Q: What does PBE+D3 give for trigonal AlAs4Ga3 (space group P3m1, trigonal)?
A: The calculated direct gap Eg,dir is 0.397 eV.
Experimentally, Ga0.75Al0.25As (alloy, F-43m) has a band gap of 1.81 eV (film, 300 K, direct, reflectivity).

Q: What does PET-OMAD-S (machine-learned potential) give for rock-salt NTi (+1% strain along [110], no Poisson relaxation) (remark: without LO-TO splitting)?
A: The highest phonon wavenumber at q = 0 (without LO–TO splitting) is 536 1/cm.